DFT results

When Mn5RuFe4 (P4/mmm) is calculated with r2SCAN (remark: doubtful), the magnetic moment is 2.5 μB/atom.
When MoPd2Ag (P4/mmm) (at 16 GPa) is calculated with r2SCAN, the magnetic moment is 0.8 μB/atom.